compound, space group, system, theory, remark, result
CsRbLi₂Se₂, "P4mm, no. 99", -, DFT-LDA, -, mh* (harmonic average over directions) 0.830 m_0
La₂GaSi₂, "P4/mbm, no. 127", -, HISS, -, computed bandgap 0.00 eV
Ru4Ni2AlIn5, I4/mmm, -, r2SCAN meta-GGA, -, lowest optical-branch frequency at the BZ center (negative for an imaginary mode) 74.45 cm^-1
NbB₂, "R3̄m, no. 166", -, DFT-LDA, -, mean density of states in a window of roughly ±0.2 eV centred on EF 0.548 states/eV per atom; Fermi velocity averaged over the Fermi surface 4.629 10⁵ m/s
PbCdSe₂, "R3m, no. 160", -, rev-vdW-DF2, -, mean atomic volume 34.5 A^3/atom
TiAl₃, "P1̄, no. 2", -, PET-OMat-S (machine-learned potential), -, highest zone-center phonon frequency of the computed cell 354.9 cm^-1
Mg₃ZnSe₄, "Cm, no. 8", -, HSE06 hybrid DFT, -, mean atomic volume 25.6 A^3/atom
ZrV2CuN, P4/mmm, -, mBEEF, -, computed bandgap 0.00 eV
HfReSe₂Te₂, "P6̄m2, no. 187", -, rVV10, without LO-TO splitting, highest-frequency Γ mode without LO–TO splitting 235 cm^-1
Ga₂BP₃, "P3m1, no. 156", uniaxially strained by -2.4% along [0001], B3LYP, -, computed smallest valence-to-conduction band gap at the same k-point 2.056 eV
Au₂Se, "P3̄m1, no. 164", -, HSE06 hybrid DFT, -, mean density of states in a window of roughly ±0.2 eV centred on EF 0.438 states/eV per atom; Fermi velocity averaged over the Fermi surface 9.211 10⁵ m/s
CsNaZnS₂, "C2/c, no. 15", -, r2SCAN+D3(BJ), -, mh* (harmonic average over directions) 0.906 m_0